* a-InGaZnO4 (cooling rate 270 K/ps), O atom (bonded to 3 In; 2.76 Å from the defect) at an O vacancy holding one H (charge -1; as H on metal; the missing O was bonded to 2 In and 2 Zn; nearest metals Zn at 1.8 Å, In at 2.1 Å, Zn at 2.1 Å, In at 2.4 Å and Ga at 3.3 Å): r2SCAN meta-GGA (remark: not checked against measurements; a learned potential made the glass; it may ionize in a larger cell; metals trap two of the electrons, and in HSE06 such forms are almost never as stable as charge +1; without the cell's charged background, about 0.2 eV higher per unit of positive charge; with the core hole its sign may differ) ΔEB(O 1s, initial state) with respect to the pristine-film O average -0.43 eV, O 1s binding energy shift in the initial-state approximation, relative to the same atom without the defect 0.17 eV
* amorphous InZnO_x (In/Zn = 1/2), O atom (bonded to 1 In and 3 Zn; to 1 In and 2 Zn without the defect; 3.51 Å from the defect) at interstitial H (charge -1; as a hydroxyl; nearest metals Zn at 2.5 Å, Zn at 2.5 Å, In at 2.5 Å, Zn at 2.6 Å and Zn at 2.8 Å): r2SCAN meta-GGA (remark: not checked against measurements; a learned potential made the glass; metals trap two of the electrons, and in HSE06 such forms are almost never as stable as charge +1; without the cell's charged background, about 0.2 eV higher per unit of positive charge; with the core hole its sign may differ) ΔEB(O 1s, initial state) with respect to the pristine-film O average 0.05 eV, O 1s binding energy shift in the initial-state approximation, relative to the same atom without the defect 0.12 eV
* amorphous indium gallium zinc oxide with an atomic ratio of In:Ga:Zn = 2:1:1, O atom (bonded to 4 In; 3.02 Å from the defect) at an O vacancy holding one H (charge +1; as H on metal; the missing O was bonded to 1 In, 1 Ga and 1 Zn; nearest metals Zn at 1.7 Å, In at 2.1 Å, Ga at 2.5 Å, Ga at 3.0 Å and Zn at 3.6 Å): r2SCAN meta-GGA (remark: not checked against measurements; a learned potential made the glass; includes a lasting rearrangement of the glass; without the cell's charged background, about 0.2 eV higher per unit of positive charge; with the core hole its sign may differ) ΔEB(O 1s, initial state) with respect to the pristine-film O average 0.31 eV, O 1s binding energy shift in the initial-state approximation, relative to the same atom without the defect 0.29 eV
* amorphous indium gallium zinc oxide with an atomic ratio of In:Ga:Zn = 4:2:3, O atom (bonded to 3 In; 3.04 Å from the defect) at interstitial H (charge -1; as a hydroxyl; nearest metals In at 2.6 Å, In at 2.7 Å, In at 3.0 Å, Zn at 3.0 Å and In at 3.2 Å): r2SCAN meta-GGA (remark: not checked against measurements; a learned potential made the glass; metals trap two of the electrons, and in HSE06 such forms are almost never as stable as charge +1; without the cell's charged background, about 0.2 eV higher per unit of positive charge; with the core hole its sign may differ) ΔEB(O 1s, initial state) with respect to the pristine-film O average -0.26 eV, O 1s binding energy shift in the initial-state approximation, relative to the same atom without the defect 0.08 eV
* amorphous indium gallium zinc oxide with an atomic ratio of In:Ga:Zn = 5:1:3, O atom (bonded to 3 In and 1 Zn; 3.20 Å from the defect) at an O vacancy holding two H (charge 0; as two H on metals; the missing O was bonded to 3 In and 1 Zn; nearest metals In at 1.9 Å, In at 2.5 Å, In at 2.5 Å, Zn at 2.6 Å and In at 3.6 Å): r2SCAN meta-GGA (remark: not checked against measurements; a learned potential made the glass; with the core hole its sign may differ) ΔEB(O 1s, initial state) with respect to the pristine-film O average 0.38 eV, O 1s binding energy shift in the initial-state approximation, relative to the same atom without the defect -0.03 eV
* non-crystalline Ga2O3, O atom (bonded to 3 Ga; 3.10 Å from the defect) at interstitial H (charge -1; as H on metal; nearest metals Ga at 1.7 Å, Ga at 1.8 Å, Ga at 2.6 Å, Ga at 3.2 Å and Ga at 3.4 Å): r2SCAN meta-GGA (remark: not checked against measurements; a learned potential made the glass; usually not the lowest form at this charge; without the cell's charged background, about 0.2 eV higher per unit of positive charge; with the core hole its sign may differ) ΔEB(O 1s, initial state) with respect to the pristine-film O average 0.53 eV, O 1s binding energy shift in the initial-state approximation, relative to the same atom without the defect -0.04 eV
* amorphous In-Ga-Zn oxide (In:Ga:Zn = 1:4:1), O atom (bonded to 2 Ga and 1 Zn; to 1 In, 1 Ga and 2 Zn without the defect; 3.60 Å from the defect) at an O vacancy (charge 0; the missing O was bonded to 1 In and 2 Ga; nearest metals In at 1.1 Å, Ga at 1.5 Å, Ga at 3.2 Å, Ga at 3.3 Å and Ga at 3.4 Å): r2SCAN meta-GGA (remark: not checked against measurements; a learned potential made the glass; includes a lasting rearrangement of the glass; with the core hole its sign may differ) ΔEB(O 1s, initial state) with respect to the pristine-film O average 0.06 eV, O 1s binding energy shift in the initial-state approximation, relative to the same atom without the defect -0.03 eV
* amorphous indium gallium zinc oxide with an atomic ratio of In:Ga:Zn = 1:3:2, O atom (bonded to 1 Ga and 2 Zn; to 1 In, 1 Ga and 2 Zn without the defect; 2.64 Å from the defect) at interstitial H (charge +1; as a hydroxyl; nearest metals Zn at 2.4 Å, Zn at 2.5 Å, In at 2.6 Å, Zn at 2.7 Å and Zn at 3.0 Å): r2SCAN meta-GGA (remark: not checked against measurements; a learned potential made the glass; without the cell's charged background, about 0.2 eV higher per unit of positive charge; with the core hole its sign may differ) ΔEB(O 1s, initial state) with respect to the pristine-film O average -0.20 eV, O 1s binding energy shift in the initial-state approximation, relative to the same atom without the defect 0.00 eV